Computed values

MACE-MPA-0 (machine-learned potential) run on LaSi6 [P4/nbm, tetragonal] (remark: without LO-TO splitting) finished: highest optical phonon frequency at Γ = 291 cm-1
HSE06 run on copper(I) bromide-V, at p = 6 GPa finished: theoretical smallest direct gap = 1.902 eV [measured: CuBr (F-43m) at ambient pressure: band gap 2.94 eV (298 K)]